compound & space group & case & method & remark & result \\
\hline
amorphous In-Ga oxide (In:Ga = 1:5) & - & O atom (bonded to 3 Ga; 2.01 Å from the defect) at an O vacancy with two H 4.0 and 5.8 Å away (charge +2; as one H on metal and a hydroxyl; the missing O was bonded to 3 Ga; the metals nearest to the vacant site are Ga at 2.1 Å, Ga at 2.2 Å, Ga at 2.6 Å, Ga at 2.8 Å and Ga at 3.0 Å) & r2SCAN & such values missed their lab check; a learned potential made the glass; includes a lasting rearrangement of the glass & ¹⁷O quadrupolar coupling constant C_Q 6.28 MHz; electric field gradient asymmetry parameter 0.41 \\
phosphorus substituting for silicon with added hydrogen close to the interface between SiO$_2$ and Si(001) & - & located in Si, interface 1 at a distance of 7.8 Å & HSE06 & one site in one model & net magnetic moment (spin only) in charge state +1 1 μB; largest local magnetic moment by Hirshfeld analysis, on P, charge state +1 0.30 μB \\
silicon dangling bond with one oxygen and two silicon neighbors close to the interface of a HfO$_2$/SiO$_2$ bilayer on Si(001) (model 2) & - & 0.5 Å into the Si from interface 1, the upper (001) face of Si against SiO2, total charge 0, reaction: Si• + H2O → Si-OH + H & LC-ωPBE & one path at one site in one model; the released atom ends up bonded, not free; not checked against measurements & activation barrier in the forward direction 0.56 eV; reverse barrier 2.34 eV; energy difference between final and initial states, E$_f$ − E$_i$ -1.78 eV \\
Ge–Ge oxidation by H$_2$O$_2$(aq) in the Ge(GeH$_3$)(OH)F-GeH$_3$ cluster model of Ge & - & with 3 extra water molecules treated explicitly, 1 mol L⁻¹ etchant, oxidation via a multistep mechanism & r2SCAN-D4/SMD//B3LYP-D4 & this method missed its lab check & Gibbs free energy of the reactant complex relative to the separated reactants at 25 °C 13.2 kJ/mol; ΔG$_{TS1}$ vs. isolated reactants (Ge–O bond making plus 2 H transfers, T = 25 °C) 45.2 kJ/mol; Gibbs energy of the addition intermediate at 25 °C measured from the isolated reactants 47.5 kJ/mol; Gibbs free energy of TS2 (Ge–O bond formation, Ge–Ge and O–O bond cleavage) relative to the separated reactants at 25 °C 69.6 kJ/mol; Gibbs free energy of the product complex relative to the separated reactants at 25 °C -359.2 kJ/mol \\
hydrolytic cleavage of the silicon–oxygen bond of the SiO$_2$ model compound Si(OH)$_2$F-OSi(OH)$_3$ by H$_3$O⁺ in aqueous acid & - & associative pathway, 4 additional explicit waters, etchant concentration 1 mol/L & r2SCAN-D4/SMD//B3LYP-D4 & this method missed its lab check; probably too high, as the hydronium must stay beside the bond & overall free-energy barrier ΔG‡ (25 °C, largest climb from the reactants or any earlier minimum) 60.2 kJ/mol; lg(k/s⁻¹) per bond from Eyring theory at 25 °C and c(etchant) = 1 mol/L 2.3 \\
amorphous InGaZnO_x (In/Ga/Zn molar ratio 1/2/1) & - & Ga atom (with a share of the trapped electrons; neighbours O at 1.82, 1.88 and 1.97 Å; nearest metal Ga at 2.44 Å; 1.87 Å from the defect) at an O vacancy (charge 0; the missing O was bonded to 2 Ga and 1 Zn; nearest metals Ga at 1.6 Å, Ga at 1.9 Å, Zn at 2.6 Å, Ga at 3.0 Å and Ga at 3.1 Å) & LAK on r2SCAN geometries & such values missed their lab check; a learned potential made the glass; the sign means little, as η is near 1 & ⁷¹Ga quadrupolar coupling constant C_Q -22.8 MHz; electric field gradient asymmetry parameter 0.85 \\
wurtzite GaN & - & substitutional Tc impurity at the Ga site, charge +1, spin 1/2, about Cs symmetry, nucleus: Tc with 4 N at 1.92 to 2.01 Å, part of the defect and with the most spin & r2SCAN on HSE06 geometries & transition-metal guests' couplings missed their lab check; the orbital term is left out, and may be large & a$_{iso}$ for technetium-99 -243 MHz; ⁹⁹Tc dipolar hyperfine constant b (A∥ = a + 2b) 108 MHz \\
amorphous In-Ga-Zn oxide (In:Ga:Zn = 1:1:2) & - & Zn atom (bonded to 4 O; 2.82 Å from the defect) at an O vacancy (charge 0; the missing O was bonded to 1 In and 2 Zn; nearest metals Zn at 1.6 Å, Zn at 1.6 Å, In at 2.1 Å, Zn at 2.8 Å and In at 3.0 Å) & HSE06 on r2SCAN geometries & such values missed their lab check; a learned potential made the glass & electric quadrupole interaction constant C_Q(⁶⁷Zn) 16.4 MHz \\
the reaction Ru(hfac)2(CO)2* → Ru(hfac)(CO)2* + hfac* on Ru(0001) precovered with 5.0 H per nm² & - & 1.59 nm² cell, hfac: hexafluoroacetylacetonate & optB88-vdW//rev-vdW-DF2 & the same calculation in rev-vdW-DF2 missed its lab check on clean surfaces' barriers; the search may have missed a lower arrangement of the layer; DFT didn't follow the whole path & reaction barrier measured from the adsorbed reactant 0.72 eV \\
calcium-doped Hf$_{0.25}$Zr$_{0.75}$O$_2$ in the polar Pca2_1 phase, Ca on 3.12% of cation sites with compensating V_O on 1.56% of O sites & - & stress-free, one Zr$_{24}$Hf$_7$CaO$_{63}$ SQS, most favourable unconstrained ferroelectric reversal path identified in a cell of 32 f.u. & PBEsol & not checked against measurements & ferroelectric switching barrier 31.8 meV per formula unit \\
clean rutile SnO$_2$(110) surface & - & ligand transfer O* + COF2 → O-COF* + F*, which hands F to a top Sn atom (originally bonded to 5 O), 1.29 nm² slab cell & r2SCAN+rVV10 & sensitive to the slab's thickness; the saddle covers only a later part of the step & TS Bader partial charge on the reacting Sn atom 2.56 e; TS Bader partial charge on the reacting O atom -1.24 e; TS Bader partial charge on the reacting C atom 2.35 e; TS Bader partial charge on the reacting F atom -0.65 e \\
vacant Nb site on the (11$\bar{2}$0) surface of C40-phase NbSi$_2$ with mixed Nb/Si termination & - & unreconstructed surface, lowest-energy termination & r2SCAN & not checked against measurements; a lower path may exist; may not be converged with the cell's size; this ideal face wouldn't be stable in equilibrium & Vineyard pre-exponential factor of the jump rate along [001] 83 THz; imaginary frequency of the transition state for diffusion along [001] (absolute value) 2.1 THz \\
the gas-phase oxidative addition IrCl(CO)2 + HI → IrHClI(CO)2 & - & - & collision theory for hard spheres 5 Å across & not checked against measurements; no saddle was found, and the real rate may be far lower; may be far slower at low pressure & upper bound on log10(k$_∞$/cm³ molecule⁻¹ s⁻¹) at 100 °C -9.6; upper bound on log10(k$_∞$/cm³ molecule⁻¹ s⁻¹) at 200 °C -9.6; upper bound on log10(k$_∞$/cm³ molecule⁻¹ s⁻¹) at 300 °C -9.5; upper bound on log10(k$_∞$/cm³ molecule⁻¹ s⁻¹) at 400 °C -9.5 \\
reaction Ru(acac)2(CO)2(g) + 11/6 SiH3Cl(g) → RuSi(s) + 1/6 SiHCl3(g) + 2 CH3CHO(g) + 4/3 CH3CCH(g) + 2/3 SiCl2(g) + 4 CO(g) + 3 H2(g) & - & acac: acetylacetonate & CCSD(T) with measured sublimation enthalpies and rev-vdW-DF2's formation energy of the solid & - & reaction enthalpy ΔH at T = 298 K 5.23 eV \\
pristine tantalum (110) substrate & - & surface Ta atom (bonded to 10 Ta, and to C and Ru of the adsorbate; level with the adsorbate-free surface's top heavy atom; one of 3 alike) beside the adsorbed product of the step Ru(dmbd)(CO)3 → Ru(dmbd)(CO)2* + CO* (dmbd = 2,3-dimethylbutadiene), 0.81 nm⁻² coverage & r2SCAN ΔSCF on r2SCAN+rVV10 geometries & its lab check passed, but had no case like this; the product may have lower forms & Ta 4f7/2 core-level binding energy relative to E$_F$ (calibrated against one experimental peak) 22.03 eV; Ta 4f7/2 chemical shift referenced to the substrate's own Ta 4f7/2 line 0.46 eV; initial-state component of the Ta 4f7/2 binding energy shift with respect to the substrate line 0.41 eV; relaxation contribution to the Ta 4f7/2 chemical shift with respect to the substrate peak 0.05 eV \\
amorphous InGaZnO$_4$ with a surface OH density of 6.9 nm⁻² & - & band of the O-H stretch of weakly hydrogen-bonded OH bonded to Ga (one mode per cell) at the reacting site before the step O-GaMe2* + H2O → O-GaMe(OH)* + CH4 (earlier: GaMe3 binds at O-H and loses Me as CH4), 1.2 nm² per periodic cell & PBEsol & not checked against measurements; one small patch, and a learned potential made the glass; noisy force constants & infrared intensity per cell for polarization perpendicular to the surface 0.0 km/mol \\
ordered Hf$_{0.5}$Zr$_{0.5}$O$_2$ & Pc & C-La pair (C$_{O}$–La$_{Hf}$), polar orthorhombic phase, Hf and Zr in alternate (001) planes, charge -1, on the O site with 2 Hf at 2.12 to 2.24 Å and 2 Zr at 2.15 to 2.26 Å, atom: C with 1 O at 1.55 Å, 2 Zr at 2.12 to 2.36 Å, 1 Hf at 2.13 Å and 1 La at 2.47 Å, part of the defect & HSE06 ΔSCF on r2SCAN geometries & such values missed their lab check & C 1s binding energy minus that of carbon substituting for oxygen in charge state -2 2.65 eV \\
gas-phase dissociation SeH(SMe)⁺ → SeH + SMe⁺ (rearranged) & - & - & ωB97M-V//ωB97X-D3(BJ) & not checked against measurements & energy of dissociation at 0 K 1.85 eV \\
shorted FeCAP made of (001)-oriented Pca21 HfO$_2$ and (111)-oriented, titanium-terminated TiN electrodes & - & t$_{FE}$ = 10 cation layers, B1-TiN strained to the FE lattice, abrupt monodomain model, P vs. cubic fluorite & r2SCAN+rVV10 & not checked against measurements & lowest eigenvalue of the in-plane strain tensor of the electrode matched to the film (tension positive) 0.7 %; first principal strain ε$_1$ of the electrode lattice-matched to the film (tension positive) 1.0 % \\
gaseous PH(NMe2) & - & name: (dimethylamido)hydridophosphorus & G0W0@ωB97X-D3(BJ)//ωB97X-D3(BJ) & not checked against measurements & ionisation energy of occupied level 1, counted from the highest, degenerate levels grouped 7.0 eV; ionisation energy of occupied level 2, counted from the highest, degenerate levels grouped 9.6 eV; ionisation energy of occupied level 3, counted from the highest, degenerate levels grouped 10.3 eV; ionisation energy of occupied level 4, counted from the highest, degenerate levels grouped 10.6 eV; ionisation energy of occupied level 5, counted from the highest, degenerate levels grouped 10.8 eV; ionisation energy of occupied level 6, counted from the highest, degenerate levels grouped 13.3 eV \\
Mg at the coincidence interface of Ir(111) with Ti-terminated TiN(111) & - & one solute atom per 1.02 nm², matched at 16:13 surface cells, rotated by 13.9°, TiN strained by 0.8% and 0.8% & RPBE & not checked against measurements; an idealized interface, with no sites tried inside the TiN & lowest segregation energy, referenced to a substitutional site in bulk Ir (negative values favour segregation) -0.14 eV \\
MoN & Pnma & In on Mo's site & r2SCAN & - & In Bader charge 1.61 e; In magnetic moment 0 μB; Ω$_{rel}$ 5.0 Å3; d$_{min}$(In-N) 2.21 Å; d$_{min}$(In-Mo) 2.82 Å \\
rutile-type TiO$_2$ with 2 Mg and 4 Sb substituted on the Ti sublattice per 12-formula-unit cell & - & lowest arrangement found, stress-free, space group Pmmn, the ideal rutile cell's axes a ≤ b & r2SCAN+rVV10 & not checked against measurements & lattice parameter a 4.623 Å; unit cell parameter b 4.623 Å; unit-cell edge length c 3.043 Å; volume per f.u. 32.52 Å3; maximum angular distortion of the unit cell from 90° 0.5 deg \\
c-BN & - & C-vacancy pair (C$_{N}$–V$_{N}$), charge -1, spin 1/2, about Cs symmetry, nucleus: B with 3 N at 1.53 to 1.64 Å, 2.62 Å from the atom with the most spin, mean of 2 alike & HSE06 & - & ¹¹B nuclear quadrupole coupling eQV_zz/h -0.69 MHz; asymmetry parameter η 0.62; atomic spin population (Voronoi partitioning) 0.165 electrons; s-projected spin magnetization within the atom's PAW sphere 0.023 electrons; spin-up minus spin-down p occupation in the atom's PAW sphere 0.077 electrons \\
the reaction IrO(CH2CHCHCH2)* → Ir(CH2CHCHCH2)* + O* on Ir(211) & - & - & RPBE//rev-vdW-DF2 & - & reaction barrier measured from the adsorbed reactant 0.49 eV \\
gaseous Cu(dmap) & - & name: (1-dimethylamino-2-propoxo)copper & binary-encounter-Bethe (BEB) theory on G0W0 levels//ωB97X-D3(BJ) & not checked against measurements & peak total electron-impact ionisation cross-section 23.0 Å²; energy of the electron-impact ionisation cross-section maximum 86 eV \\
reaction Sc(CH3)Cp2* → ScCp2* + CH3* on Al/Sc-terminated Al3Sc(111) & - & - & harmonic transition-state theory on RPBE//rev-vdW-DF2 & an adsorbate's ring lies on the surface, and has nearly left its metal & log10(k$_f$/s⁻¹) at 200 °C 11.7; log10(k$_f$/s⁻¹) at 300 °C 12.0; log10(k$_f$/s⁻¹) at 400 °C 12.2 \\
cubic AlAs & F$\bar{4}$3m & copper on the aluminum sublattice at the As-core 90° Shockley partial dislocation, Burgers vector 1/6⟨112⟩, line along ⟨110⟩, glide plane (111), core structure: glide set, with the double-period reconstruction, one defect per 16.1 Å of line & r2SCAN & - & nearest-neighbour distance of Cu in the bulk, charge state -1 2.40 Å; Löwdin atomic charge on Cu in the bulk (q = -1) 0.82 e; Hirshfeld moment on the Cu atom in the bulk crystal (q = -1) 0.30 μB \\
tetragonal HfSiO$_4$ & I4$_1$/amd & interstitial Zr, at the lowest point of the migration energy curve & r2SCAN & a rival form or path lies close; not checked against measurements & lowest diagonal component of the elastic dipole tensor in its principal axes, for charge state +4 and a Fermi level at the valence band edge (positive if it swells the crystal) 18.0 eV; middle of the three eigenvalues of the elastic dipole P, charge state q = +4, Fermi level pinned at the VBM, P > 0 for expansion 28.5 eV; largest principal elastic dipole component, q = +4, Fermi level referenced to and set at the VBM (positive sign for lattice dilation) 38.8 eV \\
2H-MoSe$_2$ & - & interstitial Mn & r2SCAN+rVV10 with HSE06 band edges & a lower state may be missing & zero-phonon line energy E$_{ZPL}$ for capture of a hole by the defect with charge +1 0.94 eV; Franck-Condon shift d$_{FC}$ for capture of a hole by a center of charge +1 0.03 eV; emission FWHM at 300 K for hole capture in charge state +1 0.10 eV \\
pristine (111) facet of Pd & - & ordered monolayer of the amine C6H7N (R-NH2 → RNH2*, R = phenyl), grafting density 4.36 molecules/nm², 2 per simulation cell & rev-vdW-DF2 & this kind of calculation missed its lab check; r2SCAN+rVV10's magnetism here may be an artefact; not every molecule is bonded to the surface & coating thickness t (highest atom of the surface before coating to highest atom of the monolayer, H ignored) 5.7 Å \\
one V atom on unsupported 1H-MoS$_2$ monolayer with three S columns removed around a single ring & - & - & HSE06+rVV10 on r2SCAN+rVV10 geometries & not checked against measurements; leaving the opening costs more & through-sheet diffusion barrier from where the atom lands 1.45 eV \\